r2SCAN+rVV10 with HSE06 band edges gives rock-salt KF (100) on top of tetragonal WO3 (001) a VBM of KF relative to WO3 of 0.657 eV and a CBM of KF relative to WO3 of 7.39 eV.
r2SCAN+rVV10 with HSE06 band edges predicts that Fm-3m PbF2(111) on F-43m CdS(111)B, fit 3 has a VBM of PbF2 relative to CdS of -1.48 eV and a CBM of PbF2 relative to CdS of 1.83 eV.
r2SCAN+rVV10 with HSE06 band edges gives tetragonal ZnSnP2 (110) on top of cubic Si (110) a VBM of ZnSnP2 relative to Si of -0.203 eV and a CBM of ZnSnP2 relative to Si of 0.398 eV.
r2SCAN+rVV10 with HSE06 band edges gives cubic Ar (110) on top of zinc-blende ZnTe (110) a VBM of Ar relative to ZnTe of -5.76 eV and a CBM of Ar relative to ZnTe of 2.62 eV.
r2SCAN+rVV10 with HSE06 band edges gives rock-salt LiF (100) on top of cubic LiBr (110), coincidence cell 3 a VBM of LiF relative to LiBr of -3.85 eV and a CBM of LiF relative to LiBr of 1.87 eV.
r2SCAN+rVV10 with HSE06 band edges predicts that cubic SrO (100) on top of α-CdP2 (100) has a VBM of SrO relative to CdP2 of -1.86 eV and a CBM of SrO relative to CdP2 of 0.801 eV.
r2SCAN+rVV10 with HSE06 band edges gives tetragonal SnF4 (001) on top of cubic CdTe (100) a VBM of SnF4 relative to CdTe of -5.61 eV and a CBM of SnF4 relative to CdTe of -1.35 eV.
r2SCAN+rVV10 with HSE06 band edges predicts that cubic NaBr (110) on top of defect chalcopyrite ZnAl2Te4 (100), coincidence cell 3 has a VBM of NaBr relative to ZnAl2Te4 of -0.663 eV and a CBM of NaBr relative to ZnAl2Te4 of 2.48 eV.